Simulation summary

- monolayer α-In2Se3-type AlGaSe3 whose planes run Se, Al, Se, Ga, Se from the bottom, the polar form is the one with its fourfold metal below, in a form with sixfold metals and the middle anion off-centre, on its own relaxed lattice: r2SCAN (remark: not checked against measurements) energy relative to the polar form 24.85 meV per 5-atom cell
- α-In2Se3-type monolayer of In2S2Se (S-In-Se-In-S from the bottom), in a form that is polar, but stacked as AbBaC, on its own relaxed lattice: LDA (remark: not checked against measurements) energy relative to the polar form 5.81 meV per 5-atom cell